Formula & Symmetry & Case & Method & Remark & Result \\
\hline
Ca3NTl & Pm-3m & Ca_{Tl}^{×} defect, 40-atom supercell & optB88-vdW & doubtful & density of states N(E) averaged over approximately EF ± 0.4 eV 0.645 states/eV per atom \\
MgMnSn & P4/nmm & Zn_{Mg} defect, on 1 of 8 sublattice sites & r2SCAN & - & density of states N(E) averaged over approximately EF ± 0.4 eV 0.430 states/eV per atom; spin polarization near the Fermi level -27.76 %; total spin moment ms of the cell 30.78 μB; highest spin moment of any atom 4.045 μB \\